Calculated properties

According to RPBE ΔSCF on r²SCAN+rVV10 geometries, a surface Mo atom (bonded to 10 Mo, and to O and N of the adsorbate; 0.1 Å above the adsorbate-free surface's top heavy atom) beside reacted N2O (split into N2 (on Mo) and O (on Mo)) on clean Mo(110) (coverage = 0.89/nm2) (remark: other products may be lower) has an E_B(Mo 3d5/2) (E_F = 0, calibrated to one experimental line) of 228.24 eV and a XPS chemical shift of Mo 3d5/2 from the substrate component of 0.35 eV.